Computed values

Ir thermal ALD on Ir(111) from the precursor [Ir(acac)(CO)2] with consecutive O3 and H2 pulses, doses: 10 Pa for 2 s then 100 Pa for 10 s then 100 Pa for 10 s, with 5 s purges, acac: acetylacetonate by a mean-field microkinetic model on rev-vdW-DF2 (worse than guessing on published processes) (remark: this model missed its lab check; the model has no sink for the precursor's carbon, so any that stays limits growth; unlimited, CVD-like growth from an endless supply of gas, with solid C favoured) → net Ir deposition per ALD cycle at 400 °C 9.7 atoms/nm²
thermal ALD recipe for IrSi (pulse order: IrCl(CO)3, SiH3CH3) on IrSi(011) with Si surface termination (b < a < c cell), doses: 10 Pa for 2 s then 100 Pa for 10 s, with 5 s purges by a mean-field microkinetic model on rev-vdW-DF2 (worse than guessing on published processes) (remark: this model missed its lab check; growth from the precursor alone may be false; the model has no sink for the precursor's carbon, so any that stays limits growth; some by-products' volatility is assumed; unlimited, CVD-like growth from an endless supply of gas, off the film's composition, with solid C favoured; the amount may depend on the film's assumed reach) → net Ir deposition per ALD cycle at 400 °C 62 atoms/nm², net Si deposition per ALD cycle at 400 °C 100 atoms/nm²